Computed values

clean Cu(111), reaction CoCp(CO)2 → C7H4CoO2* + H* (by C-H scission; CoCp(CO)2 = dicarbonyl(cyclopentadienyl)cobalt), slab cell with a surface area of 0.88 nm² by RPBE//r2SCAN+rVV10 (remark: r2SCAN+rVV10 missed its lab check on barriers) => transition-state energy (relative to the separated reactants) 2.22 eV
Mo(110) with a (2×1) overlayer of 0.5 ML O in threefold hollow sites, reaction MoCl5 → MoCl4* + Cl* at a full inhibitor layer of butanethiol (bound by BuSH → C4H9S* + ½ H2; 5.0 per nm²), slab cell with a surface area of 1.82 nm² by optB88-vdW//r2SCAN+rVV10 (remark: not checked against measurements; from a constrained structure, not a true saddle) => transition-state energy (relative to the separated reactants) 1.40 eV
bare TiN(100), reaction Rh(acac)3 → Rh(acac)2* + acac* (Rh(acac)3 = tris(acetylacetonato)rhodium), 1.78 nm² cell by optB88-vdW//r2SCAN+rVV10 (remark: r2SCAN+rVV10 missed its lab check on barriers; a higher saddle may lie on the way) => transition-state energy (relative to the separated reactants) -3.56 eV
clean (001) surface of C54-TiSi2, reaction Ru(C6H6)(chd) → Ru(C6H6)* + chd* (Ru(C6H6)(chd) = (benzene)(1,3-cyclohexadiene)ruthenium), slab cell with a surface area of 1.57 nm² by RPBE//r2SCAN+rVV10 (remark: r2SCAN+rVV10 missed its lab check on barriers; from a constrained structure, not a true saddle; the slab has a lower form) => transition-state energy (relative to the separated reactants) -0.58 eV
clean Ru(0001), reaction Ru(EtCp)2 → C14H17Ru* + H* (by C-H scission; Ru(EtCp)2 = bis(ethylcyclopentadienyl)ruthenium) at a full inhibitor layer of chlorotrimethylsilane (bound by SiMe3Cl → SiC3H8Cl* + ½ H2; 2.5 per nm²), less one molecule per cell,, slab cell with a surface area of 1.57 nm² by r2SCAN+rVV10 (remark: not checked against measurements; the inhibitors move aside, over an unknown barrier) => transition-state energy (relative to the separated reactants) -0.19 eV, activation barrier (from the adsorbed state) 0.30 eV, shift of the transition-state energy by the inhibitor (inhibited less uninhibited surface, each at its best site) 2.11 eV, reaction energy (from the separated reactants to the adsorbed products) -0.86 eV
bare Ir(111), reaction Ru(EtCp)2 → C14H17Ru* + H* (by C-H scission; Ru(EtCp)2 = bis(ethylcyclopentadienyl)ruthenium), 1.02 nm² cell by RPBE//r2SCAN+rVV10 (remark: r2SCAN+rVV10 missed its lab check on barriers; a higher saddle may lie on the way; crowded by its periodic images) => transition-state energy (relative to the separated reactants) 1.74 eV
non-crystalline Si3N4 with areal densities of 4.3 F and 4.3 NH per square nanometre, reaction Ru(PhEt)(Et-chd) → Ru(PhEt)* + Et-chd (Ru(PhEt)(Et-chd) = (1-ethyl-1,4-cyclohexadiene)(ethylbenzene)ruthenium), slab cell with a surface area of 1.16 nm² by ωB97M-V//r2SCAN+rVV10 (remark: r2SCAN+rVV10 missed its lab check on barriers; a higher saddle may lie on the way; a lower path may exist; an approximate top, which may be no true saddle; its edge-sharing tetrahedra may be unusually reactive; one patch of a glass that a learned potential made; the slab has a lower form) => transition-state energy (relative to the separated reactants) 0.98 eV
amorphous Al2O3 with 7.2×10¹⁴ OH/cm², reaction Si3H8 → SiH(SiH3)2* + H* (with one of the surface's OH pulled off it and onto the Si in the product's settled form, so that the unit has no bond to the surface), slab cell with a surface area of 1.11 nm² by r2SCAN+rVV10 (remark: this method missed its lab check on barriers; a higher saddle may lie on the way; one patch of a glass that a learned potential made; the slab has a lower form) => transition-state energy (relative to the separated reactants) 0.66 eV
amorphous SiO2 with 4.1 OH per nm², reaction O-H* + CoCp(CO)2 → O-Co(CO)2* + CpH (CoCp(CO)2 = dicarbonyl(cyclopentadienyl)cobalt) at a full inhibitor layer of acetic acid (bound by AcOH + OH* → C2H3O2* + H2O; 3.4 per nm²), less one molecule per cell,, 1.45 nm² cell by rev-vdW-DF2//r2SCAN+rVV10 (remark: not checked against measurements; one patch of a glass that a learned potential made; the slab has a lower form) => transition-state energy (relative to the separated reactants) 1.45 eV, activation barrier (from the adsorbed state) 2.06 eV, shift of the transition-state energy by the inhibitor (inhibited less uninhibited surface, each at its best site) 0.29 eV, reaction energy (from the separated reactants to the adsorbed products) 0.66 eV, reaction energy (from the separated reactants to the separated products) 1.36 eV
clean Co(0001), reaction [C6H5N]H* + CoCp(CO)2 → [C6H5N]Co(CO)2* + CpH (CoCp(CO)2 = dicarbonyl(cyclopentadienyl)cobalt) at a full inhibitor layer of aniline (bound by aniline → C6H6N* + ½ H2; 2.0 per nm²), less one molecule per cell,, slab cell with a surface area of 1.47 nm² by optB88-vdW//r2SCAN+rVV10 (remark: not checked against measurements; other bonds change too) => transition-state energy (relative to the separated reactants) -1.49 eV, activation barrier (from the adsorbed state) 1.18 eV, reaction energy (from the separated reactants to the adsorbed products) -2.40 eV
amorphous WO3 with 4.1 × 10¹⁴ OH/cm² (model of W native oxide), reaction MoCl5 → MoCl4* + Cl* at a full inhibitor layer of acetic acid (bound by AcOH + OH* → C2H3O2* + H2O; 3.4 per nm²), less one molecule per cell,, slab cell with a surface area of 1.46 nm² by optB88-vdW//r2SCAN+rVV10 (remark: not checked against measurements; a higher saddle may lie on the way; an unconfirmed saddle; one patch of a glass that a learned potential made) => transition-state energy (relative to the separated reactants) -0.68 eV, activation barrier (from the adsorbed state) 0.47 eV, shift of the transition-state energy by the inhibitor (inhibited less uninhibited surface, each at its best site) 0.14 eV
amorphous HfO2 with 6.7 OH per nm², reaction O-H* + Y(MeCp)3 → O-Y(MeCp)2* + MeCpH (Y(MeCp)3 = tris(methylcyclopentadienyl)yttrium), 1.19 nm² cell by optB88-vdW//r2SCAN+rVV10 (remark: r2SCAN+rVV10 missed its lab check on barriers; a lower path may exist; one patch of a glass that a learned potential made) => transition-state energy (relative to the separated reactants) -1.14 eV
bare Pt(111), reaction Ru(acac)2(CO)2 → C12H13O6Ru* + H* (by C-H scission; Ru(acac)2(CO)2 = bis(acetylacetonato)dicarbonylruthenium), 1.67 nm² cell by r2SCAN+rVV10 (remark: this method missed its lab check on barriers) => transition-state energy (relative to the separated reactants) -2.28 eV
hydroxyl-covered wurtzite ZnO(0001) (bridging OH coverage 5.6 nm⁻²), reaction Ru(tmm)(CO)3 → Ru(tmm)(CO)2* + CO (Ru(tmm)(CO)3 = tricarbonyl(trimethylenemethane)ruthenium) at a full inhibitor layer of (dimethylamino)trimethylsilane (bound by SiMe3(NMe2) + H* → SiC3H9* + C2H7N; 2.8 per nm²), less one molecule per cell,, slab cell with a surface area of 1.44 nm² by ωB97M-V//r2SCAN+rVV10 (remark: not checked against measurements; from a constrained structure, not a true saddle; the polar slab has an unscreened field) => transition-state energy (relative to the separated reactants) 0.90 eV, activation barrier (from the adsorbed state) 1.80 eV
wurtzite CoO(0001) with 5.7 bridging OH per nm² (a model of cobalt's native oxide), reaction MoO2Cl2 → MoO2Cl* + Cl* at a full inhibitor layer of 3-hexyne (bound by hexyne + H* → C6H11*; 2.8 per nm²), 1.40 nm² cell by optB88-vdW//r2SCAN+rVV10 (remark: not checked against measurements; from a constrained structure, not a true saddle; the top may be a constrained point on the way into the layer; this method nearly closes the oxide's gap) => transition-state energy (relative to the separated reactants) 0.73 eV, shift of the transition-state energy by the inhibitor (inhibited less uninhibited surface, each at its best site) 3.01 eV
amorphous MoO3 with 4.1 OH/nm² (model of the native oxide on Mo), reaction Ru(EtCp)(dmpd) → RuC14H20* (in which its Ru-C bond parts; Ru(EtCp)(dmpd) = (2,4-dimethylpentadienyl)(ethylcyclopentadienyl)ruthenium), slab cell with a surface area of 1.46 nm² by optB88-vdW//r2SCAN+rVV10 (remark: r2SCAN+rVV10 missed its lab check on barriers; a spin crossing wasn't calculated; an approximate top, which may be no true saddle; its electronic state is in doubt; one patch of a glass that a learned potential made; the path was followed in a higher electronic state) => transition-state energy (relative to the separated reactants) -1.07 eV
bare TaN(100) (cubic, distorted), reaction Ru(C6H6)(chd) → C12H13Ru* + H* (by C-H scission, on the surface's metal atoms; Ru(C6H6)(chd) = (benzene)(1,3-cyclohexadiene)ruthenium), slab cell with a surface area of 1.54 nm² by optB88-vdW//r2SCAN+rVV10 (remark: r2SCAN+rVV10 missed its lab check on barriers; a higher saddle may lie on the way; a lower path may exist; a structure isn't fully relaxed; its electronic state is in doubt; the ideal slab's distortion is peculiar to this cell) => transition-state energy (relative to the separated reactants) -1.45 eV
bare NiAl(110), reaction [C4H9S]* + Hf(NMe2)4 → NMe2* + [C4H9S]Hf(NMe2)3 (Hf(NMe2)4 = tetrakis(dimethylamido)hafnium) at a full inhibitor layer of butanethiol (bound by BuSH → C4H9S* + ½ H2; 6.5 per nm²), 0.92 nm² cell by rev-vdW-DF2//r2SCAN+rVV10 (remark: not checked against measurements; a higher saddle may lie on the way; a surface atom is drawn up, over an unknown barrier; an inhibitor lifts off the surface, over an unknown barrier; from a constrained structure, not a true saddle; includes a rearrangement of the surface; the products lie above the transition state; the top may be a constrained point on the way into the layer) => transition-state energy (relative to the separated reactants) 1.48 eV
clean W(110), reaction [C4H9S]* + MoO2Br2 → Br* + [C4H9S]MoO2Br at a full inhibitor layer of butanethiol (bound by BuSH → C4H9S* + ½ H2; 6.1 per nm²), slab cell with a surface area of 1.48 nm² by rev-vdW-DF2//r2SCAN+rVV10 (remark: not checked against measurements; from a constrained structure, not a true saddle; the top may be a constrained point on the way into the layer) => transition-state energy (relative to the separated reactants) 2.59 eV
clean CoSi2(111) whose top three atomic planes are Si, Co and Si, in that order, reaction [C6H6N]* + MoCl5 → Cl* + [C6H6N]MoCl4 at a full inhibitor layer of aniline (bound by aniline → C6H6N* + H*; 3.6 per nm²), less one molecule per cell,, slab cell with a surface area of 1.10 nm² by r2SCAN+rVV10 (remark: not checked against measurements; from a constrained structure, not a true saddle) => transition-state energy (relative to the separated reactants) -2.31 eV, activation barrier (from the adsorbed state) 0.22 eV
adsorbate-free (010) face of NiSi (Miller indices referred to the Pnma cell with b shortest), reaction Ru(dmbd)(CO)3 → C9H9O3Ru* + H* (by C-H scission; Ru(dmbd)(CO)3 = tricarbonyl(2,3-dimethylbutadiene)ruthenium), slab cell with a surface area of 1.13 nm² by RPBE//r2SCAN+rVV10 (remark: r2SCAN+rVV10 missed its lab check on barriers; a lower path may exist; the slab has a lower form) => transition-state energy (relative to the separated reactants) 1.67 eV
(NH2 + H)/Si(100)-(2×1) (1 NH2 and 1 H per dimer, all NH2 on the same side of the row), reaction Si-H* + MoOCl4 → Si-MoOCl3* + HCl, slab cell with a surface area of 1.18 nm² by HSE06-D3(BJ)//r2SCAN+rVV10 (remark: r2SCAN+rVV10 missed its lab check on barriers) => transition-state energy (relative to the separated reactants) -0.64 eV